[r²SCAN+rVV10] HfZrO₄(102) [P2₁] grown on Au(111) [Fm3̄m] (remark: an idealized interface; this method failed its lab check): inverse interface capacitance with frozen ions = 2.5 m²/F, added equivalent oxide thickness with frozen ions = 0.9 Å
[r²SCAN+rVV10] ZrO₂(100) [Pca2₁] grown on W(100) [Im3̄m] (remark: an idealized interface; this method failed its lab check): inverse interface capacitance with frozen ions = -1.7 m²/F, added equivalent oxide thickness with frozen ions = -0.6 Å